| crystal | space group | system | method | remark | result |
|---|---|---|---|---|---|
| amorphous In-Ga-Zn-O (In:Ga:Zn = 3:2:1) | - | O atom (neighbours Ga at 1.83 Å (which has 4 O), Zn at 1.86 Å (4 O), In at 2.17 Å (6 O); 2.95 Å from the defect) at an O vacancy (charge 0; the missing O was bonded to 2 In and 1 Zn; nearest metals In at 1.6 Å, In at 2.3 Å, Ga at 2.8 Å, Zn at 2.9 Å and Ga at 3.4 Å) | r2SCAN meta-GGA | such values missed their lab check; a learned potential made the glass | C_Q (e²qQ/h) of ¹⁷O 4.77 MHz; ηQ 0.11 |
| H-decorated bcc Mo Σ11(113)[1-10] symmetric tilt GB | - | interstitial, 3.04 solute atoms/nm² | PBEsol + Landauer transport | the same calculation in r2SCAN missed its lab check on pure metals' clean boundaries; may not be converged | ΔRA relative to the clean boundary 0.011 fΩ m²; resistance-area product 0.828 fΩ m²; mean probability of electron backscattering at the interface 51.0 %; G/A (Landauer) 0.6163 ×10¹⁵ S/m² |
| a-SiO2 (4.1 OH/nm²) | - | band of the C-C stretch of CH3 bonded to C (mixed with the wag of CH2 bonded to C and Si; one mode per cell) at the reacting site after the step O-H* + Si(nPr)Cl3 → O-Si(nPr)Cl2* + HCl, cell area 1.5 nm² | GGA-PBEsol | not checked against measurements; one small patch, and a learned potential made the glass; the product may have lower forms | infrared band strength per cell for out-of-plane polarisation 0.3 km/mol |
| gas-phase dissociative ionization e⁻ + Sn(CH2tBu)Cl3 → SnCl3 + CH2tBu⁺ (rearranged) + 2 e⁻ | - | - | PBE0-D3(BJ)//ωB97X-D3(BJ) | not checked against measurements | thermodynamic energy threshold E_thr at 0 K 9.19 eV |
| gaseous Rh(SiH3)(CO)4⁻ | - | doublet, anion of: tetracarbonyl(silyl)rhodium | ωB97X-D3(BJ) | - | internuclear separation R(Rh–Si) 2.371 angstrom; shortest distance from the central rhodium atom to a ligand carbon atom 1.915 angstrom; largest Rh–C separation between centre and ligand 2.229 angstrom; smallest ∠(C–Rh–C) 90 degrees; maximum C-Rh-C angle 120 degrees; smallest ∠(C–Rh–Si) 87 degrees |
| anatase (titanium dioxide) | - | vacant Ti site, charge -4, atom: Ti with 6 O at 1.80 to 2.17 Å, 2.9 Å from the defect | r2SCAN ΔSCF | such values missed their lab check, which had only other elements | change in titanium 2p binding energy from its perfect-crystal value -0.77 eV; initial-state Ti 2p binding-energy shift with respect to the pristine crystal -0.90 eV; final-state relaxation contribution to the Ti 2p BE shift from the perfect-lattice value 0.13 eV |
| CH3O* adlayer on Mo–Si-terminated tetragonal MoSi2(110) | - | surface cell area 1.25 nm² | rev-vdW-DF2 | - | work function at a coverage of 5.6 per nm² 3.58 eV; mean Bader charge per adsorbate at 5.6 per nm² -0.68 e; work function at a coverage of 6.4 per nm² 3.63 eV; mean Bader charge per adsorbate at 6.4 per nm² -0.66 e; work function at a coverage of 7.2 per nm² 3.51 eV; mean Bader charge per adsorbate at 7.2 per nm² -0.68 e |
| a-InGaZnO4 (cooling rate 270 K/ps) | - | Ga atom (bonded to 4 O; 3.73 Å from the defect) at an O vacancy holding two H (charge +2; as one H on metal and a hydroxyl; the missing O was bonded to 2 In and 2 Ga; nearest metals Ga at 1.8 Å, In at 2.0 Å, Ga at 2.4 Å, In at 2.6 Å and In at 3.7 Å) | r2SCAN meta-GGA | not checked against measurements; a learned potential made the glass; without the cell's charged background, about 0.2 eV higher per unit of positive charge; with the core hole its sign may differ | initial-state Ga 1s binding energy relative to the average for gallium in the defect-free film 0.28 eV; Ga 1s binding energy shift without final-state effects, relative to the same atom in the absence of the defect 0.12 eV |
| gas-phase dissociation ZrEtCl2 → ZrEtCl + Cl | - | - | r2SCAN-D4//ωB97X-D3(BJ) | not checked against measurements; a ground state's spin is unsure | BDE at 0 K 5.36 eV |
| Se diffusion along the Σ5(310)[001] STGB in fcc Ag | - | - | GGA-PBEsol | the same calculation in r2SCAN missed its lab check; may depend on the cell's width | selenium interstitial or interstitialcy migration barrier in the [001] direction 0.38 eV |
| Fd-3m Si_(1−x)Bi_x with x = 0.781% (3.9×10²⁰ substitutional Bi atoms per cm³) | - | periodic dopants in the neutral charge state, lattice vectors of the r2SCAN-relaxed undoped host, spin-orbit effects omitted | TASK on r2SCAN geometries | not checked against measurements | EF − EC (rigid-band approximation, undoped host at the same electron concentration) 0.168 eV; density of states at the Fermi energy for a rigid-band model of the pristine host with equal electron density 4e+21 per eV per cm³ |
| a-Si3N4 with 4.3 NH2/nm² and 4.3 NH/nm² | - | reaction N-H* + WCl5 → N-WCl4* + HCl, 1.16 nm² supercell | rev-vdW-DF2//r2SCAN+rVV10 | not checked against measurements; its edge-sharing tetrahedra may be unusually reactive; one patch of a glass that a learned potential made; other bonds change too; the slab has a lower form | reaction energy from the separated reactants to the adsorbed products -1.87 eV; reaction energy between isolated reactants and isolated products -1.80 eV; desorption energy E_des of the gas-phase product 0.07 eV |
| rutile osmium dioxide | - | structure optimized with r2SCAN | GGA-PBEsol | - | Sharvin conductance per unit area through the (001) plane 0.477 ×10¹⁵ S/m²; Sharvin conductance per unit area through the (100) plane 0.492 ×10¹⁵ S/m²; Sharvin conductance per unit area through the (110) plane 0.513 ×10¹⁵ S/m²; Sharvin conductance per unit area through the (101) plane 0.487 ×10¹⁵ S/m²; Sharvin conductance per unit area through the (111) plane 0.483 ×10¹⁵ S/m² |
| amorphous MoO3 with 4.1 OH/nm² (model of the native oxide on Mo) | - | reaction [C2H3O2]* + Hf(NMe2)4 → NMe2* + [C2H3O2]Hf(NMe2)3* (Hf(NMe2)4 = tetrakis(dimethylamido)hafnium) at a full inhibitor layer of acetic acid (bound by AcOH + OH* → C2H3O2* + H2O; 4.1 per nm²), 1.46 nm² supercell | optB88-vdW//r2SCAN+rVV10 | not checked against measurements; a structure isn't fully relaxed; one patch of a glass that a learned potential made; the reference layer relaxed to a lower form | reaction energy from the separated reactants to the adsorbed products -1.36 eV |
| bare Ru(0001) surface | - | reaction [C5H6O2]H* + Hf(NMe2)4 → [C5H6O2]Hf(NMe2)3* + HNMe2 (Hf(NMe2)4 = tetrakis(dimethylamido)hafnium) at a full inhibitor layer of acetylacetone (enol) (bound by Hacac → C5H7O2* + ½ H2; 2.5 per nm²), less one molecule per cell,, 1.57 nm² supercell | r2SCAN+rVV10 | not checked against measurements | reaction energy from the separated reactants to the adsorbed products -1.71 eV |
| CF2C(O)CHC(CF3)O* → CF3CCHC(CF2)O* + O* on the Al-terminated θ-CuAl2(001) surface | - | - | rev-vdW-DF2 | this method missed its lab check; further bonds break past the saddle | transition-state energy relative to the adsorbed reactant 0.27 eV |
| gas-phase dipolar dissociation GaCl2(NSi2H6) + e⁻ → GaCl2⁻ + NSi2H6⁺ (rearranged) + e⁻ | - | - | r2SCAN-D4//ωB97X-D3(BJ) | not checked against measurements | thermodynamic energy threshold E_thr at 0 K 6.72 eV |
| zinc blende gallium arsenide | - | interstitial Ti | HSE06 hybrid DFT | a lower state may be missing; a further charge may be stable; this method missed its lab check | maximum stable charge state, q_max 2 e; q_min (lowest stable charge state) 0.00 e |
| gas-phase dissociation Mo(iPr)F5 → MoF5 + iPr | - | - | PBE0-D3(BJ)//ωB97X-D3(BJ) | not checked against measurements | BDE at 0 K 0.99 eV |
| OH-terminated amorphous HfO2 (6.7 OH nm⁻²) | - | surface Hf atom (bonded to 7 O, and to O of the adsorbate; 3.3 Å below the adsorbate-free surface's top heavy atom) beside reacted MeSO3H (split into CH3O3S (on Hf) and H (on O)), areal coverage of 0.84 per square nanometer | PBEsol ΔSCF on r2SCAN+rVV10 geometries | its lab check passed, but had no case like this; one small patch, and a learned potential made the glass; its calibration, in a metal, may not carry over; other products may be lower; less sure for a transition metal in a compound | Hf 4f7/2 core-electron binding energy (CEBE) from the adsorbate-free substrate's vacuum level on a scale anchored to one measured line 20.56 eV |
| hexafluorobutadiene adsorbed on Si(100)-(2×1), with one OH and one H on each dimer, and every OH on the same side of the row | - | adsorbed without dissociation, 0.85/nm² | r2SCAN+rVV10 | at best metastable, as a reacted form is lower in r2SCAN+rVV10 | distortion energy of the surface on adsorption 0.04 eV; deformation energy of the adsorbate 0.01 eV; interaction energy of the strained adsorbate and surface in the distortion/interaction analysis -0.46 eV; nonlocal correlation contribution to the adsorption energy (dispersion) -0.25 eV |
| vacant Si site near the boundary between SiO2 and a Si(110) substrate | - | Δz = 4.7 Å into Si from interface 1, site with coordination 4 (all Si) | TASK | one site in one model; a nearby site is lower; a lower state of another sort isn't counted; the same calculation in HSE06 missed its lab check | effective correlation energy U for defect charge q = +1 0.19 eV; effective correlation energy U for defect charge q = 0 0.88 eV |
| hydrolytic cleavage of the silicon–germanium bond of the SiGe model compound Si(GeH3)(OH)2-GeH3 facilitated by aqueous NH3 | - | 3 added explicit waters, c(etchant) = 1 mol/L, along the associative path | ωB97M-V/C-PCM//B3LYP-D4 | this method missed its lab check; ωB97M-V's barriers for Ge and SiGe are far above those from measured etch rates | Gibbs free energy of activation ΔG‡ at 25 °C for the greatest climb from the reactants or any previously reached minimum 59.2 kJ/mol; log10(k_Eyring/s⁻¹) per bond at 25 °C with 1 mol/L etchant 2.4 |
| α-In2Se3-type monolayer of In2S3 in its polar form | - | the polar form is taken with its fourfold metal below and sixfold above, doped by two symmetric gates, carriers at 300 K, atoms held fixed | r2SCAN+rVV10 | not checked against measurements; rough if the carriers fill a light pocket | EF relative to the VBM (ps = 10×10¹³ cm⁻²) -22 meV; EF relative to the VBM (ps = 3×10¹³ cm⁻²) 20 meV; EF relative to the VBM (ps = 1×10¹³ cm⁻²) 52 meV; Fermi level relative to the conduction band minimum at an electron density of 1×10¹³ cm⁻² 82 meV; Fermi level relative to the conduction band minimum at an electron density of 3×10¹³ cm⁻² 253 meV |
| Sb diffusion along the Σ5(310)[001] STGB in fcc Cu | - | - | RPBE | the same calculation in r2SCAN missed its lab check; may depend on the cell's width | migration energy of the Sb–vacancy pair on Cu sites along [1-30] 1.12 eV |
| a-In-Ga-O (cation ratio In:Ga = 1:1) | - | Ga atom (with a share of the trapped electrons; neighbours O at 1.90, 1.90, 2.00 and 2.16 Å; nearest metal In at 2.65 Å; 3.3 Å from the defect) at interstitial H (charge -1; as a hydroxyl; nearest metals Ga at 2.5 Å, Ga at 2.5 Å, Ga at 2.5 Å, In at 2.5 Å and Ga at 3.1 Å) | r2SCAN meta-GGA | a learned potential made the glass; metals trap two of the electrons, and in HSE06 such forms are almost never as stable as charge +1; includes a lasting rearrangement of the glass | excess s-electron population in the atomic sphere over that of the same atom in the absence of the defect 0.05 |
| rock-salt ZrN | Fm-3m | C migration by the vacancy mechanism, path: the lowest for long-range travel, on N's site, paired with a vacancy of N | GGA-PBEsol | a rival form or path lies close; not checked against measurements | ΔVm (> 0 if the migration barrier rises under compression) 4.6 Å³; strain derivative of the migration barrier for biaxial strain in the (001) plane (tensile positive), minimum over orientations -390 meV/%; highest slope of migration energy vs. tensile biaxial strain in the (001) plane among hop orientations 9 meV/%; (∂Em/∂ε)_min over orientations, uniaxial stress along [100], tension positive -164 meV/%; max. dE_m/dε over orientations (uniaxial stress ∥ [100], tensile ε > 0) 171 meV/% |
| cobalt disilicide | Fm-3m | freestanding [100]-oriented nanowire, 1.04 nm in diameter,, Co12Si24 per period, 36 atoms in total | PBEsol on rescaled r2SCAN geometries | not checked against measurements | formation energy per atom relative to the parent bulk crystal at 0 K 0.671 eV/atom; surface excess energy based on nominal area at 0 K 2.23 J/m2 |
| gas-phase dissociative ionization e⁻ + c-C4F8 → c-C4F7⁺ + F + 2 e⁻ | - | parent molecule: octafluorocyclobutane | B2GP-PLYP-D3(BJ)//ωB97X-D3(BJ) | this method's mean absolute error is over its lab check's limit | thermodynamic energy threshold E_thr at 0 K 14.94 eV |
| SiH(SiH3)2–OH molecule in water | - | reactant, before attack at the bond written as a dash | B3LYP-D4/C-PCM | - | Si–O_LG distance (LG: leaving group) 1.676 angstrom |
| CH3CCH2N(CH3)CH3* dissociation to CH3CCHN(CH3)CH3* + H* on the NiAl(110) surface exposing both Al and Ni | - | - | rev-vdW-DF2 | not checked against measurements | reaction energy at infinite separation of the adsorbed species -0.17 eV |
| bare W(110) surface | - | reaction SiH2(NEt2)2 → SiH(NEt2)2* + H* (SiH2(NEt2)2 = bis(diethylamino)silane), 1.13 nm² supercell, gas pressure 10 Pa | transition-state theory on rev-vdW-DF2//r2SCAN+rVV10 | this method missed its lab check on sticking probabilities | log10 kr (reverse reaction, kr in s⁻¹) at 250 °C 10.1; log10 γ (γ = reaction probability per collision) at 250 °C 0.0 |